Calculated properties

ScAsSe3 (space group P6_3/m, #176) by HSE06 -> computed band gap 1.64 eV
SnTi16Pb14BaO48 (space group P4mm, #99) by r2SCAN -> computed band gap 1.69 eV
AlZnRb2As2Br (space group Cmme, #67) by HSE06 -> computed band gap 1.54 eV
Al2CuKTe4 (space group I-4, #82) by r2SCAN+rVV10 -> computed band gap 0.83 eV